First-principles data

When Si_{i} in tantalum diboride (No. 191) is calculated with DFT-r2SCAN (remark: not checked against measurements; the ideal crystal is unstable in this method; it pushes an atom of B off its site), the solution energy of Si relative to bulk Si is 7.96 eV.
We ran DFT-r2SCAN on an O atom (bonded to 2 In and 1 Ga; 3.09 Å from the defect) at an O vacancy (charge +2; the missing O was bonded to 2 In and 1 Ga; nearest metals Ga at 2.0 Å, In at 2.4 Å, In at 2.4 Å, Zn at 3.1 Å and Ga at 3.3 Å) in amorphous In-Ga-Zn oxide (In:Ga:Zn = 2:1:2) (remark: such values missed their lab check; a learned potential made the glass) and found that its ¹⁷O NMR quadrupolar coupling parameter C_Q is 5.09 MHz and its asymmetry parameter of the nuclear quadrupole interaction is 0.47.
When the reaction Ir(C2H4)2(Cp)* → Ir(C2H4)(Cp)* + C2H4* on Ir(111) precovered with 1.2 (Cp) per nm² (surface cell area 1.61 nm²) is calculated with harmonic transition-state theory on rev-vdW-DF2 (remark: this method missed its lab check on clean surfaces' barriers; no saddle was found on the path; may be too fast, as any rise to the separated fragments isn't counted), the log10(k_1/s⁻¹), forward step, T = 200 °C is 0.4, the log10(k_1/s⁻¹), forward step, T = 300 °C is 3.2, the log10(k_1/s⁻¹), forward step, T = 400 °C is 5.2 and the log10 of the reactive sticking probability at 300 °C, assuming no blocking by the layer is -7.3.
We ran transition-state theory on rev-vdW-DF2//r2SCAN+rVV10 on the etch step *NH2 + *NH → *N + NH3(g) (NH3 forming from NH2 and a neighbouring NH; once the site has reacted with 3 HBr) on clean AlN(10-10) (0.93 nm² surface cell) (remark: not checked against measurements; the initial surface may have a lower form; the products lie above the transition state) and found that its common logarithm of the barrier-crossing rate coefficient in s⁻¹ at 25 °C is -34.1, its common logarithm of the barrier-crossing rate coefficient in s⁻¹ at 250 °C is -13.6 and its common logarithm of the barrier-crossing rate coefficient in s⁻¹ at 600 °C is -2.7.
We ran r2SCAN+rVV10 on the band of the bend of OH bonded to two Al (the 2nd highest in wavenumber of 3 such; one mode per cell) at the reacting site before the step O-H* + HfCl4 → O-HfCl3* + HCl on a-Al2O3 with 7.2 surface OH sites per nm² (cell area 1.1 nm²) (remark: such values missed their lab check in r2SCAN+rVV10; one small patch, and a learned potential made the glass; other bonds also changed, which the equation doesn't show) and found that its harmonic wavenumber is 927 cm^-1 and its harmonic frequency ω of the deuterated analog (D for H) is 665 cm^-1.
When substitutional C on an O site near the amorphous HfO2/amorphous InGaZnO4 interface (6.1 Å into the a-InGaZnO4 from interface 1) is calculated with DFT-HSE06 (remark: one site in one model; one charge is only metastable; the glass itself may hold the carrier; includes a wider rearrangement of the stack; an unsure charge correction; this method missed its lab check), the thermodynamic transition level ε(+6/+4) relative to the valence band maximum of amorphous InGaZnO4 is 3.54 eV.
We ran RPBE on rescaled r2SCAN geometries on Ti (P63/mmc) (remark: not checked against measurements) and found that its bulk Sharvin conductance per unit area in the [0001] direction at 300 K is 0.690 ×10¹⁵ S/m².
When Ir_3/Ge(100)-p(2×2), clean, asymmetric dimers (lowest-energy configuration found, surface reaction allowed) is calculated with r2SCAN+rVV10 (remark: this method missed its lab check; may include a change of the surface itself; an atom lies within the surface; the lowest form lies wholly beneath the top layer; it reacts with the surface, and a lower structure may well be missing), the cluster binding energy per atom vs. separated adatoms on the surface (positive = bound) is 0.44 eV and the E/atom above the bulk metal is 0.29 eV.
We ran r2SCAN+rVV10 on the etch step (*Si)Si(OH)3 + H2O(g) → *SiH + Si(OH)4(g) (H2O breaking the last Si-Si back bond; once the site has reacted with 2 H2O) on Si(110) surface with each topmost Si atom bonded to one H atom (1.25 nm² surface cell) and found that its zero-point energy correction to the barrier relative to the adsorbed reactant is 0.01 eV, its ZPE correction to E_TS (referenced to the separated reactants) is 0.12 eV and its ZPE correction to E_ads (before reaction) is 0.11 eV.
When an O atom (bonded to 3 Ga at 1.82 to 1.98 Å; 4.4 Å from the defect's centre; 5.9 Å into the β-Ga2O3 from the interface) at an O vacancy with added 2 H (charge +4; 2.5 Å into the β-Ga2O3 from the interface) in a stack of amorphous Al2O3 on β-Ga2O3(-201) is calculated with DFT-HSE06 (remark: one small model of the interface; the glass has partly ordered; includes a wider rearrangement of the stack; atoms move off their sites; the passivant doesn't stay bonded at the defect), the ground-state intrinsic atomic orbital (IAO) charge on the oxygen atom is -0.77 e.
When the reaction TiCpCl3* → Ti(cyclo[CCHCHCHCH])Cl3* + H* on Al-terminated γ-TiAl(110) precovered with 7.3 CH3 per nm² (surface cell area 1.37 nm²) is calculated with r2SCAN+rVV10//rev-vdW-DF2 (remark: the same calculation in rev-vdW-DF2 missed its lab check on clean surfaces' barriers; the surface itself rearranges; the energy of spin polarization is rev-vdW-DF2's; the layer rearranges into a lower form than its reference; the barrier may be too high, as the path starts above the reactants' lowest state; counts from the reactant's rearranged layer; the top may be too high, as its layer is in a higher form than the reactant's; a lower path, on which other bonds change too, may exist; the slab's lower magnetic state isn't used), the E_TS − E_IS, with the adsorbed reactant as initial state is 2.58 eV.
When an O atom (bonded to 2 Ga and 1 Zn; 3.79 Å from the defect) at an O vacancy with one H 2.9 Å away (charge -1; as H on metal; the missing O was bonded to 3 In; the metals nearest to the vacant site are In at 1.9 Å, In at 1.9 Å, In at 2.0 Å, Zn at 2.9 Å and Ga at 3.5 Å) in amorphous InGaZnO4 cooled from the melt at 3 K/ps is calculated with DFT-r2SCAN (remark: not checked against measurements; a learned potential made the glass; metals trap two of the electrons, and in HSE06 such forms are almost never as stable as charge +1; includes a lasting rearrangement of the glass; without the cell's charged background, about 0.2 eV higher per unit of positive charge; with the core hole its sign may differ), the initial-state oxygen 1s core-electron binding energy minus its mean value in the film without defects is 0.06 eV and the O 1s binding energy shift without final-state effects, relative to the same atom in the absence of the defect is -0.25 eV.